ordered Hf0.5Zr0.5O2 in Pc, monoclinic, complex of zirconium-site aluminum and hafnium-site tungsten (Al_Zr–W_Hf), chemically ordered alloy, most stable configuration at every charge state by r²SCAN (remark: its two charges lie on unlike sites or axes; not checked against measurements) -> transition level above valence band (+1/0) 2.73 eV, pressure coefficient of the transition level's height above the valence band (+1/0) -5 meV/GPa, pressure coefficient of the transition level's depth below the conduction band (+1/0) 18 meV/GPa